Computed values

compound; system; functional; remark; result
a free-standing (100) film of 6 cation layers cut from polar orthorhombic (Pca21) Hf0.5Zr0.5O2; polar axis c, Hf and Zr in alternate planes, with 2 × (O added as a peroxide) on each face per 26 Å² cell; r2SCAN+rVV10; not checked against measurements; "change from the bulk in the spacing between cation layers 1 and 2 (counted from the polarization's positive face) 0.1 %; change from the bulk in the spacing between cation layers 2 and 3 (counted from the polarization's positive face) 0.6 %; change from the bulk in the spacing between cation layers 3 and 4 (counted from the polarization's positive face) 0.4 %; change from the bulk in the spacing between cation layers 4 and 5 (counted from the polarization's positive face) 0.6 %; change from the bulk in the spacing between cation layers 5 and 6 (counted from the polarization's positive face) 0.5 %"
t-HfO₂ (001) slab in vacuum (P42/nmc, 6 cation layers); NH₃ adsorbed on both surfaces at 1 per 25 Å² each, indexed to lattice parameters 3.6, 3.6 and 5.2 Å; r2SCAN+rVV10; "not checked against measurements; the film left that phase as it relaxed, and what it became depends on the search"; "change from the bulk in the spacing between cation layers 1 and 2 (counted from the surface, mean of both faces) 2.2 %; change from the bulk in the spacing between cation layers 2 and 3 (counted from the surface, mean of both faces) 2.8 %; change from the bulk in the spacing between cation layers 3 and 4 (counted from the surface, mean of both faces) 2.8 %"
freestanding (001)-oriented monoclinic ZrO₂ (P21/c) thin film with a thickness of 6 cation layers; ε∥ = -1.5% (biaxial), no surface passivation; r2SCAN+rVV10; this method missed its lab check; "change from the bulk in the spacing between cation layers 1 and 2 (counted from the surface, mean of both faces) 1.3 %; change from the bulk in the spacing between cation layers 2 and 3 (counted from the surface, mean of both faces) 1.0 %; change from the bulk in the spacing between cation layers 3 and 4 (counted from the surface, mean of both faces) 0.9 %"